DFT results

Calculations on ScTe in P63/mmc, #194 with TM yield a density of electronic states g(E) within roughly 0.2 eV on either side of the Fermi level of 0.546 states/eV per atom. With HSE06, we obtain for Al2W5 in R-3m, #166 a density of electronic states g(E) within roughly 0.2 eV on either side of the Fermi level of 0.472 states/eV per atom. With LDA, we obtain for B20 RhGe in P213, #198 (remark: doubtful: the average over energy may be far from the value at the Fermi level itself, and can even change the other way) a density of electronic states g(E) within roughly 0.2 eV on either side of the Fermi level of 0.249 states/eV per atom. With HSEsol, we obtain for Ni2S in Cmcm a density of electronic states g(E) within roughly 0.2 eV on either side of the Fermi level of 0.497 states/eV per atom.